{"formula": "ZrNiGa intermetallic", "sg": "P63/mmc, #194", "xc": "optB88-vdW", "formation energy per atom [eV atom⁻¹]": -0.58}
{"formula": "Pu2SOF2", "sg": "P-4m2, #115", "xc": "SevenNet-l3i5 (machine-learned potential)", "formation energy per atom [eV atom⁻¹]": -2.93}